First-principles data

Formula & Symmetry & System & Functional & Remark & Result \\
\hline
Zr$_{3}$(AsO$_{4}$)$_{4}$(O$_{2}$)$_{2}$ & P$\bar{1}$ & (1 $\bar{1}$ 1) facet, O termination above 2 O (out of 3 O), O (out of 3 O) and As & r²SCAN & - & offset of occupied surface levels above the VB edge 0.77 eV; azimuthally averaged tensile surface stress 0.7 N/m \\
ullmannite-type IrSbSe & - & (1 1 0) facet, Se termination above Ir$_{2}$SbSe & r²SCAN & - & offset of occupied surface levels above the VB edge 0.73 eV; offset of the empty surface band minimum below the bulk CBM 0.64 eV; azimuthally averaged tensile surface stress 0.7 N/m \\
Ag$_{2}$InGaO$_{4}$ & P$\bar{3}$m1 & (10$\bar{1}$0) facet, AgO$_{2}$ termination above InGa & r²SCAN & - & offset of occupied surface levels above the VB edge 0.20 eV; azimuthally averaged tensile surface stress 1.8 N/m \\
BaVO$_{2}$(PO$_{4}$) & P2$_{1}$/c & (0 0 1) facet, O termination above BaV & r²SCAN & - & offset of occupied surface levels above the VB edge 0.12 eV; azimuthally averaged tensile surface stress 0.7 N/m \\
lanarkite (Pb$_{2}$O(SO$_{4}$)) & - & (0 0 1) facet, O termination above S & r²SCAN & - & offset of occupied surface levels above the VB edge 0.17 eV; azimuthally averaged tensile surface stress 0.4 N/m \\
SrRu2O6 & P-31m & (10-11) surface, ending in 2 O over Ru & r²SCAN & - & offset of occupied surface levels above the VB edge 0.57 eV; azimuthally averaged tensile surface stress 0.4 N/m \\
TlZnPO$_{4}$ & P2$_{1}$ & (1 0 1) facet, O termination above Tl$_{2}$O & r²SCAN & - & offset of occupied surface levels above the VB edge 0.24 eV; azimuthally averaged tensile surface stress 0.0 N/m \\
Ag$_{2}$Te$_{4}$O$_{11}$ & P$\bar{1}$ & (0 1 0) facet, a half-occupied layer of O termination above a half-occupied layer of O and O & r²SCAN & - & offset of occupied surface levels above the VB edge 0.35 eV; azimuthally averaged tensile surface stress 0.0 N/m \\
ordered Mg$_{0.5}$Cd$_{0.5}$O & R$\bar{3}$m & (01$\bar{1}$2) facet, O termination above MgCd & r²SCAN & - & offset of occupied surface levels above the VB edge 0.77 eV; azimuthally averaged tensile surface stress 0.1 N/m \\
RbCdZrF7 & Cmcm & (110) surface, ending in half a plane of Rb over F & r²SCAN & - & offset of occupied surface levels above the VB edge 0.66 eV; azimuthally averaged tensile surface stress 0.1 N/m \\
In$_{2}$Ti$_{2}$O$_{7}$ & C2/m & (0 1 0) facet, In termination above 2 O & r²SCAN & - & offset of occupied surface levels above the VB edge 0.24 eV; offset of the empty surface band minimum below the bulk CBM 0.17 eV; azimuthally averaged tensile surface stress 0.5 N/m \\
C$_{2}$H$_{4}$LiO$_{5}$P & P2$_{1}$/c & (0 2 1) facet, H termination above a half-occupied layer of H, LiO and 2 O & r²SCAN+rVV10 & - & offset of occupied surface levels above the VB edge 0.33 eV; offset of the empty surface band minimum below the bulk CBM 0.33 eV; azimuthally averaged tensile surface stress -0.2 N/m \\
Ba$_{3}$Se$_{4}$I$_{2}$ & C2/c & (0 0 1) facet, a half-occupied layer of Se termination above I & r²SCAN+rVV10 & - & offset of occupied surface levels above the VB edge 0.33 eV; azimuthally averaged tensile surface stress 0.6 N/m \\
α-NaFeO$_{2}$ & - & (10$\bar{1}$7) facet, a half-occupied layer of Na termination above O & r²SCAN+U & - & offset of occupied surface levels above the VB edge 0.64 eV; azimuthally averaged tensile surface stress 1.2 N/m \\
Ca$_{3}$(PO$_{4}$)$_{2}$ & R$\bar{3}$m & (01$\bar{1}$2) facet, O termination above Ca, O and P & r²SCAN & - & offset of occupied surface levels above the VB edge 0.84 eV; offset of the empty surface band minimum below the bulk CBM 0.42 eV; azimuthally averaged tensile surface stress 1.4 N/m \\
Ba2MgSi2O7 & P-421m & (100) surface, ending in O over Ba & r²SCAN & - & offset of occupied surface levels above the VB edge 1.23 eV; azimuthally averaged tensile surface stress -0.3 N/m \\
SrNdCuS3 & Pnma & (101) surface, ending in Cu over S and S & r²SCAN & 4f levels left out & offset of occupied surface levels above the VB edge 0.92 eV; azimuthally averaged tensile surface stress 0.2 N/m \\
Sr$_{2}$RhF$_{8}$ & C2/m & (0 1 0) facet, 2 F termination above Sr$_{2}$RhF$_{4}$ & r²SCAN & - & offset of occupied surface levels above the VB edge 0.30 eV; azimuthally averaged tensile surface stress 0.4 N/m \\
SiB3 & Imma & (010) surface, ending in half a plane of Si over Si & r²SCAN & - & offset of occupied surface levels above the VB edge 0.81 eV; offset of the empty surface band minimum below the bulk CBM 0.18 eV; azimuthally averaged tensile surface stress 2.2 N/m \\
LaAsO4 & I41/a & (112) surface, ending in O over O, O and O & r²SCAN & - & offset of occupied surface levels above the VB edge 0.43 eV; azimuthally averaged tensile surface stress 2.1 N/m \\
Mn$_{2}$SnS$_{4}$ & Cmmm & (1 1 0) facet, a half-occupied layer of MnSn termination above 2 S & r²SCAN & - & offset of occupied surface levels above the VB edge 0.31 eV; offset of the empty surface band minimum below the bulk CBM 0.14 eV; azimuthally averaged tensile surface stress -0.2 N/m \\
Ba3Sn2O7 & I4/mmm & (100) surface, ending in Ba3Sn2O7 over Ba3Sn2O7 & r²SCAN & - & offset of occupied surface levels above the VB edge 0.54 eV; offset of the empty surface band minimum below the bulk CBM 0.45 eV; azimuthally averaged tensile surface stress 1.7 N/m \\
Cr2O3 & R-3c & (01-12) surface, ending in O over Cr & r²SCAN+U & - & offset of occupied surface levels above the VB edge 0.40 eV; offset of the empty surface band minimum below the bulk CBM 0.61 eV; azimuthally averaged tensile surface stress 0.3 N/m \\
SrSiS$_{3}$ & C2/m & (1 0 0) facet, Sr termination above 2 S & r²SCAN & - & offset of occupied surface levels above the VB edge 0.49 eV; azimuthally averaged tensile surface stress -0.5 N/m \\